pristine copper (111) substrate, surface Cu atom (bonded to 2 H and 9 Cu; 0.1 Å above the adsorbate-free surface's top heavy atom) beside the adsorbed product of the step H2 → H* + H* (H2 dissociates at a bond to H), 1.14 nm⁻² coverage by r²SCAN+rVV10 (remark: the product may have lower forms) → bond length Cu-H 1.73 Å, shortest bond length Cu-Cu 2.51 Å, longest bond length Cu-Cu 2.59 Å